Computed values

- Ta₂C in P3̄m1, Mg diffusing by the vacancy mechanism, on the Ta sublattice, in a pair with one Ta vacancy: optB86b-vdW on r²SCAN geometries (remark: not checked against measurements) solute–vacancy binding energy (positive = attractive) 0.81 eV
- NH2 adsorbed on α-cristobalite SiO2(101) with 4.9 NH2 per nm², coverage 0.61 per nm², intact: r²SCAN+rVV10 (remark: the surface is metastable, as it has a lower form) closest H···N hydrogen-bonding contact, surface N-H as donor 2.33 Å, largest Δd(N-H) on adsorption 0.002 Å
- •As(Ga2As) dangling bond near the Al₂O₃/GaAs(001) interface with As termination, 1.6 Å into the GaAs from interface 2, the lower As-terminated (001) face of GaAs against Al2O3, total charge 0, reaction: As-H + H2O → As-OH + H2: HSE06 (remark: one path at one site in one model; a route with other bond changes is lower; an end point may not be fully relaxed; more than one step, with one saddle converged; the path dips below its start; a lower spin state wasn't relaxed; not checked against measurements) barrier for the forward reaction 2.62 eV
- ZrSiO₄ in I4₁/amd, vacancy on the Zr sublattice, charge -1, spin 1/2, about C1 symmetry, nucleus: Zr with 8 O at 1.98 to 2.38 Å, 2.38 Å from the atom with the most spin: HSE06 (remark: this charge is never the stable one; the state is in doubt; the isotropic part is numerically unsure by about 3 MHz; the isotropic part lacks core polarization) isotropic component of the ⁹¹Zr hyperfine tensor 7.49 MHz
- m-HfO₂(001), bare and reconstructed, then with O replaced by 2 F at 5.7 per nm², recoil ejection of HfF4 from the surface, 11.91 eV outward normal kick, whole HfF₄ moiety with shared ligands, anchored by 3 Hf-O and 3 F-Hf bonds, Hf 1.69 Å below the highest atom, 1.06 nm² cell, 0 K, 1 trajectory: r²SCAN molecular dynamics (remark: may be off, as the trajectory didn't conserve energy well) height gain of the HfF₄ after 209.25 fs 3.51 Å
- silicon (amorphous, hydrogenated, 10 at.% H, cell formula H₁₂Si₁₀₈), reaction Si-Si + CH3OH → Si-OCH3 + H-Si of one molecule with one Si-Si bond, at a representative 2.29 Å bond whose attacked Si binds 2 H and 2 Si and whose leaving Si binds 4 Si at 101°, 103° and 132° to the bond: r²SCAN on r²SCAN+rVV10 geometries (remark: barely checked against measurements; a learned potential made the glass; other bonds change too; some cells of the glass have a lower form; probably about 0.2 eV too low, to judge by coupled cluster on molecules; the highest of 2 saddles; the attacked bond doesn't fully break; a higher saddle may lie on the way) relative TS energy ΔE_TS (w.r.t. the gas-phase reactant and guest-free glass) 3.06 eV
- transition state of the gas-phase protolysis SiH(N(CH3)2)3 + HCl → SiCl(N(CH3)2)3 + H2, singlet pathway: ωB97X-D3(BJ) absolute value of the imaginary frequency 482 cm⁻¹, length of the additional Si-H bond between the two reactants 1.94 Å, Si–H Mayer BO (additional inter-reactant bond) 0.17, Σq_Hirshfeld (atoms of reactant 1) 0.33 e
- a shorted capacitor of wurtzite Al0.67Sc0.33N (0001) between Pt(111) electrodes, 8 cation planes thick, ordered alloy with zigzag chains of the rarer cation, fcc Pt strained to fit the film, abrupt single-domain model, polarized from bottom to top, with one added H atom in the layer of cation plane 7 from the bottom, one per 55 Å², neutral cell, planes counted from the interface that the polarization points away from: r²SCAN+rVV10 (remark: not checked against measurements) cation ⟨q_Bader⟩ in cation layer 1 2.23 e, cation ⟨q_Bader⟩ in cation layer 2 2.23 e, cation ⟨q_Bader⟩ in cation layer 3 2.23 e, cation ⟨q_Bader⟩ in cation layer 4 2.23 e, cation ⟨q_Bader⟩ in cation layer 5 2.23 e, cation ⟨q_Bader⟩ in cation layer 6 2.23 e
- ordered Mg₀.₂₅Zn₀.₇₅Se in P4̄3m, Zr substitutional on Mg, ordered structure, atoms exchanged with the bulk elements: r²SCAN with HSE06 band edges (remark: not checked against measurements) E_form (E_F at midgap) 0.89 eV, most stable charge state with the Fermi level at midgap 2 e
- gaseous Mn(OH)(acac)⁺, cation of: (acetylacetonato)(hydroxo)manganese: ωB97M-V//ωB97X-D3(BJ) ground-state multiplicity 5
- Ge–H bond of the SiGe model cluster GeH₂(SiH₃)–H oxidized by aqueous H₂O₂ in the presence of HCl, microsolvated by 3 additional waters, 1 M etchant with its components preassociated, oxidation in a single step: ωB97M-V/C-PCM//B3LYP-D4 (remark: this method missed its lab check) complexation free energy at 25 °C (reactant complex minus separated reactants) 39.0 kJ mol⁻¹, ΔG(separated reactants → product complex) at 25 °C -343.2 kJ mol⁻¹
- 4H-SiC, Pt at an interstitial site, 4H polytype, charge -1, spin 1/2, about C1 symmetry, nucleus: Si with 4 C at 1.79 to 1.90 Å, 2.75 Å from the atom with the most spin: r²SCAN on HSE06 geometries N↑ − N↓ in the atom's Voronoi cell 0.041 electrons
- parallel-stacked bilayer GaSe halfway between the AbbA BccB and AbbA CaaC stackings, under a normal load of 4 GPa, stacking sequence read from the bottom, uppercase = anion: optB86b-vdW (remark: not checked against measurements; sensitive to the choice of valence shells) ΔE/ΔH relative to the AbbA BccB stacking 49.75 meV per unit cell, vdW gap d_vdW (atomic plane to atomic plane) 2.864 Å
- fully passivated Si(100)-2×1 with one NH₂ on each dimer atom along one side of the row and one H on each along the other, band of the N-C stretch of CH3 bonded to N (mixed with the C-C stretch of CH3 bonded to C; N-C stretch of CH2 bonded to C and N; 2 modes per cell) at the reacting site after the step N-H* + Hf(NEtMe)4 → N-Hf(NEtMe)3* + HNEtMe, cell area 1.2 nm²: GGA-PBEsol (remark: not checked against measurements; the product may have lower forms; rough, from few k-points) in-plane IR intensity per cell (x + y) 130 km/mol
- P substituting for the Si of a Si dangling bond with three N back-bonds near the interface of Si₃N₄ on the polar faces of Al₀.₂₅Ga₀.₇₅N, interface 2, Al₀.₂₅Ga₀.₇₅N (0001̄) (N face)/amorphous Si₃N₄, d = 5.1 Å into the Si₃N₄: HSE06 (remark: one site in one model; this method missed its lab check) isotropic P3̄1 hyperfine coupling of the atom with the largest spin density, charge state -1 72.9 MHz
- gas-phase formation of Ta(CH₃O)₂I₃ and HI from Ta(CH₃O)I₄ and CH₃OH by protonolysis: CCSD(T)//ωB97X-D3(BJ) (remark: the same calculation in ωB97M-V missed its lab check on transition metals' reaction enthalpies) molar reaction enthalpy Δ_rH at T = 298 K -47.1 kJ mol⁻¹